Computed values

crystal	space group	functional	remark	volume [Å3/atom]
Mn₅In	Cmmm	r2SCAN	doubtful: it relaxed to a cell whose proportions differ from the given one's by over 8%	16.1